Simulation summary

r²SCAN predicts that Mg3In2Ga (Cmmm) has a mean Bader charge (Mg) of 1.46 e, a mean Bader charge (In) of -1.39 e and a mean Bader charge (Ga) of -1.59 e.
r²SCAN predicts that Sn4Au3AgLa2 (P-4m2) has a mean Bader charge (La) of 1.60 e, a mean Bader charge (Ag) of -0.41 e, a mean Bader charge (Au) of -1.14 e and a mean Bader charge (Sn) of 0.15 e.
r2SCAN+rVV10 gives RbCaAlTe3 (Cmcm) a mean Bader charge (Rb) of 0.81 e, a mean Bader charge (Ca) of 1.46 e, a mean Bader charge (Al) of 1.94 e and a mean Bader charge (Te) of -1.40 e.
r2SCAN+U gives Ni2MgO4 (Pbcm) a mean Bader charge (Mg) of 1.77 e, a mean Bader charge (Ni) of 1.45 e and a mean Bader charge (O) of -1.17 e.
r²SCAN predicts that Au7Pd5Ca (Imm2) has a mean Bader charge (Ca) of 1.53 e, a mean Bader charge (Pd) of -0.04 e and a mean Bader charge (Au) of -0.19 e.
r2SCAN+rVV10 gives Bi3Pb3Ce2 (Pmmm) a mean Bader charge (Ce) of 1.38 e, a mean Bader charge (Pb) of -0.28 e and a mean Bader charge (Bi) of -0.64 e.
r²SCAN gives Ti2Ba3O7 (Fmm2) a mean Bader charge (Ba) of 1.56 e, a mean Bader charge (Ti) of 2.29 e and a mean Bader charge (O) of -1.32 e.
r²SCAN gives ScTi3Ir4 (P4/mmm) a mean Bader charge (Sc) of 1.60 e, a mean Bader charge (Ti) of 1.56 e and a mean Bader charge (Ir) of -1.57 e.
r²SCAN predicts that Pd3PtCu3 (R-3) has a mean Bader charge (Pd) of -0.11 e, a mean Bader charge (Pt) of -0.44 e and a mean Bader charge (Cu) of 0.26 e.
r²SCAN gives Cu5Pt (Cm) a mean Bader charge (Pt) of -0.59 e and a mean Bader charge (Cu) of 0.12 e.
r²SCAN predicts that ScMg4Ga5 (P4/mmm) has a mean Bader charge (Sc) of 1.35 e, a mean Bader charge (Mg) of 1.55 e and a mean Bader charge (Ga) of -1.51 e.
r²SCAN gives ErH3 (P-3c1) a mean Bader charge (Er) of 1.90 e and a mean Bader charge (H) of -0.63 e.